Simulation summary

ScTiAs2 (space group C2/m)
functional: r2SCAN
mean distance from Sc to its 6 nearest neighbours: 2.687 Å
mean distance from Ti to its 6 nearest neighbours: 2.651 Å

LuSc3C2F4 (space group Cm)
functional: HSE06
mean distance from Sc to its 6 nearest neighbours: 2.252 Å
mean distance from Lu to its 6 nearest neighbours: 2.323 Å

Y3Sc2SiTe5 (space group C2/m)
functional: r2SCAN
mean distance from Sc to its 6 nearest neighbours: 2.971 Å
mean distance from Y to its 6 nearest neighbours: 3.013 Å

thortveitite-type Sc2Si2O7
functional: r2SCAN
mean distance from Sc to its 6 nearest neighbours: 2.131 Å

Y3Sc3AsS5 (space group Cm)
functional: r2SCAN
mean distance from Sc to its 6 nearest neighbours: 2.679 Å
mean distance from Y to its 6 nearest neighbours: 2.752 Å

YScIn4N6 (space group C2/m)
functional: r2SCAN
mean distance from Sc to its 6 nearest neighbours: 2.298 Å
mean distance from Y to its 6 nearest neighbours: 2.385 Å

Ca2Sc2AlSe6 (space group C2/m)
functional: r2SCAN
mean distance from Sc to its 6 nearest neighbours: 2.734 Å
mean distance from Al to its 6 nearest neighbours: 2.629 Å